First-principles data

r²SCAN predicts that trigonal LiRh₃Ge₆ in P3̄m1, trigonal has a width of the hyperbolic energy window of 0.00 eV, a C* of 7, a color coordinate L* of 77, a redness (a*) of 5, a yellowness (b*) of 4 and a plasma energy (minimum over polarisation directions) of 5.41 eV.
r²SCAN gives Zr7B2N6 in P-3m1 a width of the hyperbolic energy window of 0.00 eV, a C* of 26, a color coordinate L* of 84, a redness (a*) of 5, a yellowness (b*) of 26 and a plasma energy (minimum over polarisation directions) of 4.91 eV.
r²SCAN predicts that hexagonal CuAl₆Ge₂ in P6̄2m, hexagonal has a width of the hyperbolic energy window of 0.00 eV, a C* of 2, a color coordinate L* of 88, a redness (a*) of 0.00, a yellowness (b*) of -2 and a plasma energy (minimum over polarisation directions) of 6.12 eV.
r²SCAN gives Sc2SeS in R3m a width of the hyperbolic energy window of 0.00 eV, a C* of 30, a color coordinate L* of 71, a redness (a*) of 6, a yellowness (b*) of 29 and a planar-surface αs of 49 %.
r²SCAN gives tetragonal La₂ZnGaN₂ in P4mm, tetragonal a width of the hyperbolic energy window of 0.25 eV, a C* of 22, a color coordinate L* of 66, a redness (a*) of 13, a yellowness (b*) of 18 and a plasma energy (minimum over polarisation directions) of 2.90 eV.
r²SCAN predicts that Sr21La6O26 in P1 has a width of the hyperbolic energy window of 0.00 eV, a C* of 13, a color coordinate L* of 37, a redness (a*) of 9, a yellowness (b*) of 9 and a planar-surface αs of 71 %.
r²SCAN predicts that orthorhombic Ag₄Bi₃ in Immm, orthorhombic has a width of the hyperbolic energy window of 0.00 eV, a C* of 3, a color coordinate L* of 84, a redness (a*) of 1, a yellowness (b*) of 3 and a plasma energy (minimum over polarisation directions) of 4.52 eV.
r²SCAN gives hexagonal Sn₂WSe₂ in P6₃/mmc, hexagonal a width of the hyperbolic energy window of 0.33 eV, a C* of 6, a color coordinate L* of 78, a redness (a*) of 5, a yellowness (b*) of 4 and a plasma energy (minimum over polarisation directions) of 0.32 eV.
r2SCAN+rVV10 gives In3Se4 in R-3m a width of the hyperbolic energy window of 0.81 eV, a C* of 8, a color coordinate L* of 60, a redness (a*) of -3, a yellowness (b*) of -8 and a plasma energy (minimum over polarisation directions) of 1.20 eV.
r²SCAN gives MgPtGe in F-43m a width of the hyperbolic energy window of 0.00 eV, a C* of 35, a color coordinate L* of 90, a redness (a*) of -6, a yellowness (b*) of 35 and a plasma energy (minimum over polarisation directions) of 7.29 eV.
r²SCAN gives tetragonal Ba₄FeZnN₂ in P4/mmm, tetragonal a width of the hyperbolic energy window of 0.06 eV, a C* of 11, a color coordinate L* of 69, a redness (a*) of -3, a yellowness (b*) of 11 and a plasma energy (minimum over polarisation directions) of 1.88 eV.
r²SCAN predicts that V2N in P42/mnm has a width of the hyperbolic energy window of 0.00 eV, a C* of 6, a color coordinate L* of 81, a redness (a*) of 1, a yellowness (b*) of 6 and a plasma energy (minimum over polarisation directions) of 3.62 eV.